Calculated properties

formula	symmetry	system	theory	remark	result
cubic perovskite CaRuO3	-	lattice parameters set to SrRuO3 values	GGA-PBE	-	mean distance to the nearest neighbour 2.148 Å; mean distance from the Ca site to its 12 nearest neighbours 2.805 Å
ZrMoSe2Te2	-	sheet, on the lattice of ZrVSe2Te2	DFT-LDA	-	mean distance to the nearest neighbour 2.627 Å; height between the outermost atoms 3.521 Å; mean distance from the Mo site to its 6 nearest neighbours 2.652 Å
Al4TiC4	P-3m1	on the lattice of Al4ZrC4	GGA-PBE	-	mean distance to the nearest neighbour 2.055 Å; mean distance from the Ti site to its 6 nearest neighbours 2.311 Å
antifluorite K2ReBr6	Fm-3m	+2.4% biaxial strain in the (001) plane, other dimensions held	r²SCAN	not the ground state	mean distance to the nearest neighbour 2.796 Å; shortest distance from Br to its first shell of neighbours 2.522 Å; longest distance from Br to its first shell of neighbours 2.528 Å
Sr3Zr2TiO9	Cmmm	applied [010]–[100] shear of +0.75%	GGA-PBEsol	doubtful: the cell may not be fully relaxed	mean distance to the nearest neighbour 2.118 Å; shortest distance from Ti to its first shell of neighbours 1.927 Å
VSn2Se6	P-3m1	applied [1-100]–[0001] shear of +2.25%	PBE+D3(BJ)	-	mean distance to the nearest neighbour 2.651 Å; shortest distance from Se to its first shell of neighbours 2.556 Å; longest distance from Se to its first shell of neighbours 2.711 Å
α-Zr	P6_3/mmc	(10-10)-plane biaxial strain: +3%, cell clamped out of plane	GGA-PBE	-	mean distance to the nearest neighbour 3.247 Å; shortest distance from Zr to its first shell of neighbours 3.247 Å; longest distance from Zr to its first shell of neighbours 3.319 Å
Ga2PSb	P4/mmm	on the lattice of In2PSb	GGA-PBEsol	-	mean distance to the nearest neighbour 2.881 Å; mean distance from the Ga site to its 6 nearest neighbours 2.891 Å
NiCuIn4	I422	on the lattice of AgCuIn4	GGA-PBE	-	mean distance to the nearest neighbour 2.860 Å; mean distance from the Ni site to its 10 nearest neighbours 2.876 Å
InSe	-	atomically thin sheet, +1.2% in-plane biaxial strain	GGA-PBE	-	mean distance to the nearest neighbour 2.687 Å; height between the outermost atoms 5.325 Å; shortest distance from Se to its first shell of neighbours 2.687 Å; longest distance from Se to its first shell of neighbours 2.687 Å
SnSTe	-	sheet	GGA-PBE	-	mean distance to the nearest neighbour 2.590 Å; height between the outermost atoms 4.215 Å; lattice constant a 3.701 Å; lattice constant b 22.04 Å; mean distance from the Sn site to its 6 nearest neighbours 2.948 Å
Ni2PI	Cm	(001)-plane biaxial strain: +3.6%, cell clamped out of plane	GGA-PBE	-	mean distance to the nearest neighbour 2.370 Å; shortest distance from I to its first shell of neighbours 2.564 Å; longest distance from I to its first shell of neighbours 2.564 Å
ordered Ga0.25Al0.75N	P3m1	lattice parameters set to InAl3N4 values	GGA-PBE	-	mean distance to the nearest neighbour 1.969 Å; mean distance from the Ga site to its 4 nearest neighbours 2.011 Å
beta-Ti3Au	Pm-3n	+2% biaxial strain in the (001) plane, other dimensions held	r²SCAN	-	mean distance to the nearest neighbour 2.642 Å; shortest distance from Ti to its first shell of neighbours 2.543 Å; longest distance from Ti to its first shell of neighbours 3.169 Å
InGaSe2	-	sheet, +2.4% biaxial strain in its plane	GGA-PBEsol	-	mean distance to the nearest neighbour 2.575 Å; height between the outermost atoms 5.004 Å; shortest distance from Ga to its first shell of neighbours 2.529 Å; longest distance from Ga to its first shell of neighbours 2.611 Å
Y2Hf2O7	Fd-3m	lattice parameters set to Y2Ru2O7 values	DFT-LDA	-	mean distance to the nearest neighbour 2.044 Å; mean distance from the Hf site to its 6 nearest neighbours 2.000 Å